Computed values

Compound & Space group & Case & Functional & Remark & Result \\
\hline
AgCd$_{2}$AlO$_{4}$(100) & I$\bar{4}$2m, #121 & 7.6 Å film & HSE12s & doubtful: this k-mesh is coarse for a metal & ionization potential 7.68 eV \\
Au$_{6}$AgSn$_{8}$(11$\bar{2}$0) & R$\bar{3}$, #148 & 8.1 Å film & N12 & doubtful: it includes the strain energy of another functional's geometry & surface energy 0.52 J/m2 \\
ordered Ba$_{0.5}$Sr$_{0.5}$CaSn & Pmn2$_{1}$, #31 & - & vdW-DF3-opt1 & doubtful: it includes the strain energy of another functional's geometry & formation energy -0.75 eV/atom \\
InAu$_2$Pr(110) slab & Fm$\bar{3}$m & 5.0-Å-thick slab & PET-OMat-S (machine-learned potential) & - & surface energy 0.77 J/m2 \\
HfZr4Nb2N7 & Cm & - & DFT (r2SCAN) & - & lattice constant a 5.551 Å; lattice constant b 3.205 Å; lattice constant c 18.33 Å \\
Ba$_{3}$ScTi$_{2}$O$_{9}$ & P$\bar{3}$m1, #164 & - & DFT (r2SCAN) & - & volume 13.4 Å³/atom \\
ZrNbO$_{4}$(001) & C2/m, #12 & 6.4 Å film & r²SCAN+D3(BJ) & doubtful: a missing or small moment may come from starting with too little spin, or none & surface energy 1.18 J/m2 \\
MgTiNb$_{2}$O$_{8}$ & C2, #5 & neutral O-site vacancy (site 4 of 4), 24-atom cell, from the pure elements & DFT-PBEsol & - & formation energy 4.94 eV \\
Cu$_{4}$SnSb & F$\bar{4}$3m, #216 & neutral Sn on the Sb site, 24-atom cell, from the pure elements & BEEF-vdW & doubtful: it includes the strain energy of another functional's geometry & formation energy -0.30 eV \\
Sc$_{4}$RuZnGa$_{2}$ & R$\bar{3}$m, #166 & - & hybrid DFT (HSE06) & doubtful: it includes the strain energy of another functional's geometry & formation energy -0.67 eV/atom \\
neptunium trihydride (NpH$_{3}$) & P$\bar{3}$m1, #164 & neutral H-site vacancy (site 1 of 3), 48-atom cell & DFT-PBEsol & - & density of states within about 0.4 eV of the Fermi level 1.099 states/eV per atom; net spin moment of the cell 0.000 μB; largest spin moment on one atom 2.796 μB \\
2H-vanadium(IV) selenide & - & two-dimensional crystal, 2 layers & rVV10 & - & cleavage energy 0.45 J/m2 \\